Calculated properties

HSE06 gives a defect pair of an O vacancy and a Sr-on-Hf substitution in polar orthorhombic hafnium(IV) oxide (Pca21) (most stable geometry for each charge state) (remark: not checked against measurements) a lowest principal value of the elastic dipole (positive if it expands the crystal) (charge 0) of 9.8 eV, a middle principal value of the elastic dipole (positive if it expands the crystal) (charge 0) of 11.5 eV and a highest principal value of the elastic dipole (positive if it expands the crystal) (charge 0) of 16.4 eV. r²SCAN gives a defect pair of a Zn-on-Ga substitution and a Hf-on-Ga substitution in β-gallium sesquioxide (C2/m) (most stable geometry for each charge state) (remark: the supercell may bias an open shell's anisotropy; not checked against measurements) a lowest principal value of the elastic dipole (positive if it expands the crystal) (charge +1, Fermi level at the valence band top) of 8.9 eV, a middle principal value of the elastic dipole (positive if it expands the crystal) (charge +1, Fermi level at the valence band top) of 12.6 eV and a highest principal value of the elastic dipole (positive if it expands the crystal) (charge +1, Fermi level at the valence band top) of 13.7 eV. r²SCAN gives Mg on Al's site next to interstitial H in rhombohedral LaAlO3 (R-3c) (in its lowest form at each charge) (remark: rough, as the host's stress is far from linear; not checked against measurements) a lowest principal value of the elastic dipole (positive if it expands the crystal) (charge -2, Fermi level at the valence band top) of 7.1 eV, a middle principal value of the elastic dipole (positive if it expands the crystal) (charge -2, Fermi level at the valence band top) of 19.7 eV and a highest principal value of the elastic dipole (positive if it expands the crystal) (charge -2, Fermi level at the valence band top) of 28.6 eV. HSE06 predicts that a defect pair of a Ga vacancy and a Sn-on-Ga substitution in zinc-blende gallium monoarsenide (F-43m) (most stable geometry for each charge state) has a lowest principal value of the elastic dipole (positive if it expands the crystal) (charge -2, Fermi level at the valence band top) of -3.3 eV, a middle principal value of the elastic dipole (positive if it expands the crystal) (charge -2, Fermi level at the valence band top) of -2.6 eV and a highest principal value of the elastic dipole (positive if it expands the crystal) (charge -2, Fermi level at the valence band top) of -2.1 eV. HSE06 gives a defect pair of a La-on-Al substitution and a Ca-on-Al substitution in corundum (aluminum(III) oxide) (most stable geometry for each charge state) (remark: the supercell may bias an open shell's anisotropy; not checked against measurements) a lowest principal value of the elastic dipole (positive if it expands the crystal) (charge 0) of 30.8 eV, a middle principal value of the elastic dipole (positive if it expands the crystal) (charge 0) of 50.2 eV and a highest principal value of the elastic dipole (positive if it expands the crystal) (charge 0) of 57.7 eV. DD-r2SCAN predicts that a defect pair of Li at an interstitial site and a Cd-on-Ga substitution in wurtzite gallium mononitride (most stable geometry for each charge state) (remark: not checked against measurements) has a lowest principal value of the elastic dipole (positive if it expands the crystal) (charge 0) of 15.4 eV, a middle principal value of the elastic dipole (positive if it expands the crystal) (charge 0) of 16.3 eV and a highest principal value of the elastic dipole (positive if it expands the crystal) (charge 0) of 16.8 eV. DD-r2SCAN predicts that a defect pair of a Ca-on-Y substitution and a Ca-on-Y substitution in bixbyite yttrium sesquioxide (most stable geometry for each charge state) (remark: the pair may not be bound; not checked against measurements) has a lowest principal value of the elastic dipole (positive if it expands the crystal) (charge -2, Fermi level at the valence band top) of 6.1 eV, a middle principal value of the elastic dipole (positive if it expands the crystal) (charge -2, Fermi level at the valence band top) of 6.3 eV and a highest principal value of the elastic dipole (positive if it expands the crystal) (charge -2, Fermi level at the valence band top) of 7.7 eV. r²SCAN gives a defect pair of a Si-on-Zr substitution and a Si-on-Zr substitution in monoclinic zirconium(IV) oxide (most stable geometry for each charge state) (remark: the supercell may bias an open shell's anisotropy; not checked against measurements) a lowest principal value of the elastic dipole (positive if it expands the crystal) (charge +1, Fermi level at the valence band top) of -24.9 eV, a middle principal value of the elastic dipole (positive if it expands the crystal) (charge +1, Fermi level at the valence band top) of -7.6 eV and a highest principal value of the elastic dipole (positive if it expands the crystal) (charge +1, Fermi level at the valence band top) of 1.0 eV. r²SCAN gives a substitutional Cd dopant in diamond-cubic germanium (Fd-3m) (most stable geometry for each charge state) a lowest principal value of the elastic dipole (positive if it expands the crystal) (charge 0) of 2.4 eV, a middle principal value of the elastic dipole (positive if it expands the crystal) (charge 0) of 2.4 eV and a highest principal value of the elastic dipole (positive if it expands the crystal) (charge 0) of 9.9 eV. HSE06 gives C on O's site next to interstitial Li in alpha-quartz SiO2 (P3221) (in its lowest form at each charge) (remark: not checked against measurements) a lowest principal value of the elastic dipole (positive if it expands the crystal) (charge -1, Fermi level at the valence band top) of -3.2 eV, a middle principal value of the elastic dipole (positive if it expands the crystal) (charge -1, Fermi level at the valence band top) of 3.9 eV and a highest principal value of the elastic dipole (positive if it expands the crystal) (charge -1, Fermi level at the valence band top) of 6.1 eV. r²SCAN predicts that a defect pair of a N-on-O substitution and a N-on-O substitution in rutile germanium(IV) oxide (P42/mnm) (most stable geometry for each charge state) (remark: the supercell may bias an open shell's anisotropy; not checked against measurements) has a lowest principal value of the elastic dipole (positive if it expands the crystal) (charge 0) of 5.2 eV, a middle principal value of the elastic dipole (positive if it expands the crystal) (charge 0) of 6.7 eV and a highest principal value of the elastic dipole (positive if it expands the crystal) (charge 0) of 8.3 eV. r²SCAN gives Sr on Hf's site next to W on Hf's site in HfZrO4 (Pc) (an ordered alloy, in its lowest form at each charge) (remark: the supercell may bias an open shell's anisotropy; not checked against measurements) a lowest principal value of the elastic dipole (positive if it expands the crystal) (charge -1, Fermi level at the valence band top) of 9.9 eV, a middle principal value of the elastic dipole (positive if it expands the crystal) (charge -1, Fermi level at the valence band top) of 14.3 eV and a highest principal value of the elastic dipole (positive if it expands the crystal) (charge -1, Fermi level at the valence band top) of 19.0 eV. DD-r2SCAN gives C on Si's site next to Cl on C's site in 4H-SiC (P63mc) (in its lowest form at each charge) (remark: not checked against measurements) a lowest principal value of the elastic dipole (positive if it expands the crystal) (charge +2, Fermi level at the valence band top) of -8.6 eV, a middle principal value of the elastic dipole (positive if it expands the crystal) (charge +2, Fermi level at the valence band top) of 1.1 eV and a highest principal value of the elastic dipole (positive if it expands the crystal) (charge +2, Fermi level at the valence band top) of 17.0 eV. r²SCAN gives a Rh-on-Sn substitution in rutile tin(IV) oxide (most stable geometry for each charge state) (remark: the supercell may bias an open shell's anisotropy; not checked against measurements) a lowest principal value of the elastic dipole (positive if it expands the crystal) (charge 0) of -6.7 eV, a middle principal value of the elastic dipole (positive if it expands the crystal) (charge 0) of -5.1 eV and a highest principal value of the elastic dipole (positive if it expands the crystal) (charge 0) of -4.9 eV. r²SCAN gives a defect pair of a substitutional Sb dopant and a substitutional S dopant in diamond cubic elemental silicon (most stable geometry for each charge state) a lowest principal value of the elastic dipole (positive if it expands the crystal) (charge +1, Fermi level at the valence band top) of 2.2 eV, a middle principal value of the elastic dipole (positive if it expands the crystal) (charge +1, Fermi level at the valence band top) of 2.2 eV and a highest principal value of the elastic dipole (positive if it expands the crystal) (charge +1, Fermi level at the valence band top) of 15.7 eV. DD-r2SCAN gives Hf at an interstitial site in cubic boron monoarsenide (lowest-energy structure on the migration pathway) (remark: not checked against measurements) a lowest principal value of the elastic dipole (positive if it expands the crystal) (charge 0) of 11.9 eV, a middle principal value of the elastic dipole (positive if it expands the crystal) (charge 0) of 11.9 eV and a highest principal value of the elastic dipole (positive if it expands the crystal) (charge 0) of 51.5 eV. DD-r2SCAN gives a defect pair of a P vacancy and a N-on-P substitution in zinc-blende indium monophosphide (most stable geometry for each charge state) a lowest principal value of the elastic dipole (positive if it expands the crystal) (charge -1, Fermi level at the valence band top) of -25.8 eV, a middle principal value of the elastic dipole (positive if it expands the crystal) (charge -1, Fermi level at the valence band top) of -24.7 eV and a highest principal value of the elastic dipole (positive if it expands the crystal) (charge -1, Fermi level at the valence band top) of -13.3 eV. r²SCAN gives interstitial Si in CaF2 (Fm-3m) (in the lowest form on its migration path) (remark: a rival form or path lies close; not checked against measurements) a lowest principal value of the elastic dipole (positive if it expands the crystal) (charge 0) of 17.2 eV, a middle principal value of the elastic dipole (positive if it expands the crystal) (charge 0) of 17.7 eV and a highest principal value of the elastic dipole (positive if it expands the crystal) (charge 0) of 19.7 eV. PBEsol gives Pt on Zr's site next to a vacancy of Zr in rock-salt ZrN (Fm-3m) (in the lowest form on its migration path) (remark: not checked against measurements) a lowest principal value of the elastic dipole (positive if it expands the crystal) of 3.2 eV, a middle principal value of the elastic dipole (positive if it expands the crystal) of 4.5 eV and a highest principal value of the elastic dipole (positive if it expands the crystal) of 4.7 eV. DD-r2SCAN gives Be on B's site next to a vacancy of N in BN (F-43m) (in its lowest form at each charge) (remark: not checked against measurements) a lowest principal value of the elastic dipole (positive if it expands the crystal) (charge +1, Fermi level at the valence band top) of 3.1 eV, a middle principal value of the elastic dipole (positive if it expands the crystal) (charge +1, Fermi level at the valence band top) of 11.5 eV and a highest principal value of the elastic dipole (positive if it expands the crystal) (charge +1, Fermi level at the valence band top) of 11.5 eV. HSE06 predicts that Al on Si's site next to a vacancy of O in ZrSiO4 (I41/amd) (in its lowest form at each charge) (remark: not checked against measurements) has a lowest principal value of the elastic dipole (positive if it expands the crystal) (charge +1, Fermi level at the valence band top) of -2.6 eV, a middle principal value of the elastic dipole (positive if it expands the crystal) (charge +1, Fermi level at the valence band top) of 3.8 eV and a highest principal value of the elastic dipole (positive if it expands the crystal) (charge +1, Fermi level at the valence band top) of 14.1 eV. PBEsol predicts that K at an interstitial site in hafnium(IV) silicate (I41/amd) (lowest-energy structure on the migration pathway) (remark: not checked against measurements) has a lowest principal value of the elastic dipole (positive if it expands the crystal) (charge +1, Fermi level at the valence band top) of 7.8 eV, a middle principal value of the elastic dipole (positive if it expands the crystal) (charge +1, Fermi level at the valence band top) of 23.2 eV and a highest principal value of the elastic dipole (positive if it expands the crystal) (charge +1, Fermi level at the valence band top) of 24.8 eV. RPBE gives a Be-on-Ti substitution in rock-salt titanium(IV) carbide (remark: not checked against measurements) a lowest principal value of the elastic dipole (positive if it expands the crystal) of -2.6 eV, a middle principal value of the elastic dipole (positive if it expands the crystal) of -2.6 eV and a highest principal value of the elastic dipole (positive if it expands the crystal) of -0.5 eV. r²SCAN gives a Fe-on-Si substitution in zinc-blende Si0.5Ge0.5 (F-43m) (ordered alloy, lowest-energy configuration for each charge state) (remark: the spin is unsure; not checked against measurements) a lowest principal value of the elastic dipole (positive if it expands the crystal) (charge 0) of -3.1 eV, a middle principal value of the elastic dipole (positive if it expands the crystal) (charge 0) of 3.0 eV and a highest principal value of the elastic dipole (positive if it expands the crystal) (charge 0) of 3.0 eV.